formula; system; theory; remark; result
L10 TiAl(101) / 4 atomic planes of hcp Ru(0001) / L10 TiAl(101) junction; lowest layer first, 2D unit cells matched 2:4:2, largest strain 2.7%, close-packed atomic rows parallel, two aligned leads; r2SCAN meta-GGA; "this method missed its lab check; an idealized interface"; adhesion energy Wad between the Ru film and the top TiAl 4.95 J m⁻²
the fcc Al(111) / CsCl-type NiAl(110) junction; listed from the bottom up, matched at 10:6 surface cells, strained by up to 0.7%, each crystal's close-packed rows turned from the last one's by 19°; RPBE; "the same calculation in r2SCAN missed its lab check; an idealized interface"; work of adhesion between lower Al and upper NiAl 1.81 J m⁻²
Re(0001) (A3)/Ir(111) (A1) heterojunction; layers bottom-up, max. strain 0.7%, close-packed directions parallel; RPBE; "the same calculation in r2SCAN missed its lab check; an idealized interface"; work of adhesion between lower rhenium and upper iridium 5.27 J m⁻²
coincidence interface of Rh(111) with Ti-terminated TiN(111); 16:13 surface unit cells, twist angle 13.9°, in-plane strain in TiN of -0.4% and -0.4%; r2SCAN meta-GGA; "this method missed its lab check; an idealized interface; its electronic or magnetic state is unsure"; Wad 5.56 J m⁻²